* Y4GeAs2S (P2/m, #10): r²SCAN volume 24.1 Å³/atom
* Na2InNpSe4 (P2/m, #10): r2SCAN+rVV10 volume 25.3 Å³/atom